Calculated properties

formula	system	theory	remark	¹⁷O C_Q [MHz]
amorphous InGaZnO4 generated with a cooling rate of 270 K/ps	O atom (bonded to 1 In and 2 Ga; 3.12 Å from the defect) at interstitial H (charge -1; as a hydroxyl; nearest metals In at 2.5 Å, In at 2.5 Å, In at 2.8 Å, Zn at 2.8 Å and In at 3.0 Å)	LAK on r²SCAN geometries	such values missed their lab check; a learned potential made the glass; metals trap two of the electrons, and in HSE06 such forms are almost never as stable as charge +1	6.26